First-principles data

monoclinic K2Al2Te3S (space group C2, No. 5) / HSE / highest vibration at Γ, without the longitudinal shift, in HSE06 429 cm⁻¹ / strength of the strongest infrared line in HSE06 788 km/mol per formula unit / strength per volume of all the infrared lines in HSE06 9.41 km/mol per Å³ / share of the strongest infrared line in the strength of all, in HSE06 31 % / frequency of the strongest infrared line in HSE06 429 cm⁻¹
orthorhombic Ca3Au2Bi (space group Pnma, No. 62) / r²SCAN+rVV10 / shear modulus 23 GPa / Young's modulus 60 GPa
Cd4TeSe3 (space group P-43m) / r²SCAN+rVV10 / volume 29.9 Å³ per atom
tetragonal ReAlGe (space group P4/nmm, No. 129) / r²SCAN / shear modulus 161 GPa / Young's modulus 383 GPa
trigonal InV2Cl6(10-12) surface (space group P-31m, No. 162) / r²SCAN / surface energy 0.16 J/m²
MnIr8 (space group I4/mmm), (301) surface / r²SCAN / work function 5.39 eV
cubic aluminium nitride (space group Fm-3m, No. 225) / HSE / calculated band gap 6.08 eV; vs observed: AlN (phase not stated): band gap 6.0 eV (gate dielectric)
orthorhombic Os2Sn3 (space group Pbcn, No. 60) / r²SCAN / lattice thermal conductivity in its best direction at 300 K by the Boltzmann equation in r2SCAN 2.26 W/(m K)